Simulation summary

DFT-r2SCAN predicts that orthorhombic Cu5Mg3 (No. 65) has a 3d orbital population per Cu atom (occupied states) of 9.8 and a DOS-weighted average of E − EF over occupied Cu 3d states of -3.15 eV.
r2SCAN+rVV10 predicts that triclinic C28H46Li2N4 (No. 2) has a 2p orbital population per C atom (occupied states) of 2.8, a carbon 2p band centre (filled states only, valence band top at zero) of -7.57 eV, a 2p orbital population per N atom (occupied states) of 3.2, a nitrogen 2p band centre (filled states only, valence band top at zero) of -6.97 eV, a 1s orbital population per H atom (occupied states) of 0.6 and a hydrogen 1s band centre (filled states only, valence band top at zero) of -8.00 eV.